Simulation summary

With GGA-PBE, we obtain for the (100) face of CoPd in C2/m (13.1 Å film) a D(E) averaged from about 0.2 eV below to about 0.2 eV above EF of 1.245 states/eV per atom, a spin polarization near the Fermi level of -78.84 % and a largest local spin magnetic moment μ_spin of 2.014 Bohr magnetons.

Calculations on the (100) surface of PdNiGe in Pmn21 (5.8 Å film) with r²SCAN yield a D(E) averaged from about 0.2 eV below to about 0.2 eV above EF of 0.591 states/eV per atom.

Calculations on the (10-10) face of hcp lanthanum (12.7 Å film) with revPBE+D3(BJ) yield a D(E) averaged from about 0.2 eV below to about 0.2 eV above EF of 1.695 states/eV per atom.

Calculations on the (11-20) face of Ti2PBr in P-6m2 (10.0 Å film) with GGA-PBE yield a D(E) averaged from about 0.2 eV below to about 0.2 eV above EF of 0.946 states/eV per atom.

With optB88-vdW, we obtain for ZrTa2C3 in P-3m1 a D(E) averaged from about 0.2 eV below to about 0.2 eV above EF of 0.292 states/eV per atom.

With r²SCAN, we obtain for a film with its surfaces parallel to the (10-11) planes of zirconium (Zr) (about 10 Å thick, with Y for the outermost Zr) a D(E) averaged from about 0.2 eV below to about 0.2 eV above EF of 1.127 states/eV per atom.

Calculations on the (100) face of epsilon-Cu3Sn in Pmmn (4.3 Å film) with PBEsol+D3(BJ) yield a D(E) averaged from about 0.2 eV below to about 0.2 eV above EF of 0.510 states/eV per atom.

With vdW-DF2, we obtain for a free-standing 2D crystal of ZrVS2Se2 in Pm (2 layers) a D(E) averaged from about 0.2 eV below to about 0.2 eV above EF of 0.456 states/eV per atom, a spin polarization near the Fermi level of 82.53 % and a largest local spin magnetic moment μ_spin of 1.307 Bohr magnetons.

With GGA-PBEsol, we obtain for a (001) film of In (about 9 Å thick, with Ga for the outermost In) (remark: doubtful) a D(E) averaged from about 0.2 eV below to about 0.2 eV above EF of 0.387 states/eV per atom.

With r²SCAN, we obtain for Hf2ZrSe3Te3 in Cm a D(E) averaged from about 0.2 eV below to about 0.2 eV above EF of 0.121 states/eV per atom.

With GGA-PBE, we obtain for a film with its surfaces parallel to the (111) planes of cobalt (Co) (about 10 Å thick, with Cu for the outermost Co) a D(E) averaged from about 0.2 eV below to about 0.2 eV above EF of 0.841 states/eV per atom, a spin polarization near the Fermi level of -59.73 % and a largest local spin magnetic moment μ_spin of 1.611 Bohr magnetons.

With LDA, we obtain for the (100) face of TiNbO4 in Cmmm (13.2 Å film) a D(E) averaged from about 0.2 eV below to about 0.2 eV above EF of 0.488 states/eV per atom.

Calculations on Fe2PtPd in Pmmm with WC yield a D(E) averaged from about 0.2 eV below to about 0.2 eV above EF of 0.641 states/eV per atom, a ⟨vF⟩ of 4.479 10⁵ m/s, a spin polarization near the Fermi level of -49.56 % and a largest local spin magnetic moment μ_spin of 2.917 Bohr magnetons.

Calculations on Co2NiSi6 in I4/mmm with GGA-PBE yield a D(E) averaged from about 0.2 eV below to about 0.2 eV above EF of 0.256 states/eV per atom.

Calculations on a film with its surfaces parallel to the (111) planes of cobalt disilicide (CoSi2) (about 12 Å thick, with Cu for the outermost Si) with GGA-PBE yield a D(E) averaged from about 0.2 eV below to about 0.2 eV above EF of 0.464 states/eV per atom.

Calculations on the (001) surface of eta-AuSn4 in Ccce (13.3 Å film) with GGA-PBEsol yield a D(E) averaged from about 0.2 eV below to about 0.2 eV above EF of 0.568 states/eV per atom.

With GGA-PBE, we obtain for the (110) surface of NiSi2 in Fm-3m (5.8 Å film) a D(E) averaged from about 0.2 eV below to about 0.2 eV above EF of 0.515 states/eV per atom.

Calculations on the (110) face of Ni3Cd2Sn2 in C2/m (8.0 Å film) with GGA-PBE yield a D(E) averaged from about 0.2 eV below to about 0.2 eV above EF of 0.665 states/eV per atom.

With LDA, we obtain for a free-standing 2D crystal of Cu2STe in P4mm (2 layers) a D(E) averaged from about 0.2 eV below to about 0.2 eV above EF of 0.598 states/eV per atom.

Calculations on the (001) face of Ti6GaAl5 in C2/m (17.8 Å film) with GGA-PBEsol yield a D(E) averaged from about 0.2 eV below to about 0.2 eV above EF of 0.932 states/eV per atom.

With r²SCAN, we obtain for the (100) surface of In2AlNSb2 in I-4m2 (6.2 Å film) a D(E) averaged from about 0.2 eV below to about 0.2 eV above EF of 0.166 states/eV per atom.

Calculations on a film with its surfaces parallel to the (11-20) planes of titanium monosulfide (TiS) (about 11 Å thick) with LDA yield a D(E) averaged from about 0.2 eV below to about 0.2 eV above EF of 0.819 states/eV per atom.

With WC, we obtain for the (10-10) surface of hcp Al in P63/mmc (12.3 Å film) (remark: doubtful) a D(E) averaged from about 0.2 eV below to about 0.2 eV above EF of 0.427 states/eV per atom.

With GGA-PBE, we obtain for the (010) face of FeB-type YNi (8.2 Å film) a D(E) averaged from about 0.2 eV below to about 0.2 eV above EF of 0.754 states/eV per atom.